Simulation summary

At the rev-vdW-DF2//r²SCAN+rVV10 level, the removal of one surface atom as GeF(g) on Ge(100)-(2×1), with one Cl on each dimer atom, after replacing 6.3 Cl per nm² by F (1.28 nm² cell) (remark: not checked against measurements; an upper bound) shows a ΔE_removal at the most favorable site found, with any ligands drawn from the surface of 3.48 eV.
According to RPBE//r²SCAN+rVV10, the removal of one surface atom as SiCl(g) on H-terminated 4H-SiC(0001̄) (one H per top C) with 12.2 H per nm² replaced by Cl (cell area 0.98 nm²) (remark: not checked against measurements; a rebuilt layer, which a real surface needn't reach; an upper bound; on the hexagonally stacked one of this polytype's two terraces) has a ΔE_removal at the most favorable site found, with any ligands drawn from the surface of 4.59 eV.